rVV10 gives C₅H₈O₃S₂ in No. 14 (under an applied pressure of 1 GPa) a hole mass (harmonic mean over directions) of 3.351 m_e.
When unstrained ZnS (wurtzite, P63mc) is measured, the hole mass is 0.6 m_e. LDA gives 8H-ZnS (-1.2% (11-20) biaxial strain) a hole mass (harmonic mean over directions) of 0.387 m_e.
r2SCAN+D3(BJ) predicts that C₃H₅NSe₂ in No. 2 has a hole mass (harmonic mean over directions) of 1.554 m_e.
r²SCAN predicts that Cd₄HgSe₂Te₃ in No. 160 has a hole mass (harmonic mean over directions) of 0.135 m_e.
GGA-PBEsol predicts that PbZn5Te6 in P3m1 has a hole mass (harmonic mean over directions) of 0.319 m_e.
LDA gives C₈H₂₆Al₂N₄ in No. 2 (under an applied pressure of 4.5 GPa) a hole mass (harmonic mean over directions) of 3.073 m_e.
SCAN predicts that TiCoBi in No. 216 has a hole mass (harmonic mean over directions) of 0.594 m_e.
LDA predicts that Pb₃SnHgS₅ in No. 160 (remark: doubtful: the gap is so narrow that the bands may be inverted) has a hole mass (harmonic mean over directions) of 0.216 m_e.
r²SCAN predicts that Pb₄Hg₃S₆Se in No. 160 has a hole mass (harmonic mean over directions) of 0.288 m_e.
OFR2 gives C₃H₃BrO₂ in No. 36 (under an applied pressure of 3 GPa) a hole mass (harmonic mean over directions) of 3.512 m_e and a median energy of the optical transitions of 8.177 eV.
r²SCAN gives BaFeSbO₆ in No. 149 a hole mass (harmonic mean over directions) of 2.119 m_e, a largest spin moment on one atom of 2.547 μB and a median energy of the optical transitions of 4.047 eV.
LDA (VWN) gives cubic CaSiO₃ perovskite a hole mass (harmonic mean over directions) of 0.862 m_e.
LDA gives Sr₃ZnSb₂O₉ in No. 164 a hole mass (harmonic mean over directions) of 1.048 m_e.
HSE predicts that hafnon (HfSiO₄) (under uniaxial strain of +1% in the [001] direction, other dimensions fixed) (remark: doubtful: two programs disagree under PBEsol) has a hole mass (harmonic mean over directions) of 2.200 m_e.
MGGAC predicts that Ba₂ZnO₃ in No. 71 (+2% strain applied along the [100] axis) (remark: doubtful) has a hole mass (harmonic mean over directions) of 1.669 m_e.
vdW-DF gives YGaO3 in P4mm (remark: doubtful) a hole mass (harmonic mean over directions) of 1.013 m_e.